Calculated properties

Calculations on monoclinic CdO6Sr4Zn in C2/m, no. 12 with mBEEF (remark: doubtful: the cell and its end members may not have kept one structure) yield a ΔH_mix relative to Sr2ZnO3 (Immm) and Sr2CdO3 (Immm) of -1.409 meV per atom.